DFT results

Within HSE06 on r2SCAN geometries, a Ga atom (bonded to 4 O; 3.96 Å from the defect) at interstitial H (charge -1; as a hydroxyl; nearest metals Ga at 2.3 Å, Zn at 2.4 Å, In at 2.6 Å, Zn at 2.9 Å and In at 3.0 Å) in amorphous InGaZnO4 of low density (4.75 g/cm³) (remark: such values missed their lab check; a learned potential made the glass; metals trap two of the electrons, and in HSE06 such forms are almost never as stable as charge +1) is found to have a nuclear quadrupole coupling constant C_Q of ⁷¹Ga of 11.4 MHz.